PBE+D3(BJ) run on ordered In0.6Ga0.4As (010) surface (Cm), 8.5-Å-thick slab finished: valence band maximum below the vacuum level = 4.81 eV
SCAN run on ordered Si0.5Sn0.5 (R3m), Al-on-Si substitution (Al_Si) (site 5 of 7), Al doping level: 4.76% finished: calculated width of the largest electronic gap close to E_F = 0.216 eV, calculated gap between the highest occupied and lowest unoccupied levels = 0.000 eV